First-principles data

r²SCAN+rVV10 run on trigonal SbAsTe2S (P3m1, trigonal) finished: density ρ = 5.76 g/cm^3, decomposition energy (negative if stable) = 31 meV atom⁻¹, cohesive energy = 2.89 eV/atom
DD-r²SCANH with spin-orbit coupling run on NaTlSe (P3m1) finished: calculated VBM–CBM gap = 1.92 eV
r2SCAN meta-GGA run on tetragonal MgInAlS4 (I-4, tetragonal) finished: r2SCAN electronic dielectric constant = 4.52
vdW-DF-cx run on TiNb2Te6 (C2/m) finished: magnetic moment = 0.00 Bohr magnetons per atom
r²SCAN+U with independent particles and r²SCAN+U's gap, at long wavelengths run on monoclinic MnPtO4 (P2/c, monoclinic), gap: own, wavelength: 589, thickness: 500 finished: n(0) (IPA) = 3.31, long-wavelength birefringence in the independent-particle approximation = 0.111
r2SCAN meta-GGA run on trigonal MgIr2O6 (P321, trigonal) finished: density ρ = 9.14 g/cm^3, decomposition energy (negative if stable) = 90 meV atom⁻¹, cohesive energy = 4.93 eV/atom, density of states at the Fermi level = 0.47 per eV per atom
r²SCAN, from the optical spectrum run on monoclinic BaSeF (C2/m, monoclinic) finished: Drude plasma frequency = 3.36 eV
r²SCAN+rVV10 run on cubic WFeSi (F-43m, cubic), temperature: 300 finished: lattice thermal conductivity κL in the c direction at 300 K from the phonon BTE with the r2SCAN functional = 40.68 W m⁻¹ K⁻¹
r2SCAN meta-GGA run on cubic WSI (F-43m, cubic) finished: mean atomic volume = 23.7 Å^3/atom
r2SCAN meta-GGA run on tetragonal Sc3Al4Se (P4/mmm, tetragonal) finished: magnetic moment = 0.00 Bohr magnetons per atom
DD-r²SCANH with spin-orbit coupling run on cubic In4AsP3 (P-43m, cubic) finished: calculated VBM–CBM gap = 1.20 eV
HSE06 hybrid DFT run on TlCuHfSe3 (Cmcm) finished: calculated minimum direct energy gap = 1.28 eV, calculated Eg^SOC = 1.19 eV
r²SCAN, with a core hole run on SrSn3 (R-3m), element: Sn finished: average Sn 3d5/2 binding energy (core-hole method) = 485.27 eV, range of Sn 3d5/2 core-level binding energies across sites = 0.34 eV
DFT (PBEsol) run on rhombohedral SrNi2As (R-3m, rhombohedral) finished: magnetic moment = 0.00 Bohr magnetons per atom
a learned potential, Reuss's bound at 300 K, on a structure that the potential relaxed and DFT didn't run on cubic Sr6Mg23Ag (Fm-3m, cubic) finished: Reuss bulk modulus at 300 K from a machine-learning interatomic potential = 28.1 GPa
r²SCAN+rVV10 run on RbPbAu3Si2Te6 (P312), (21-30) surface (remark: perhaps lowered by a distortion) finished: surface energy σ = 0.31 J/m^2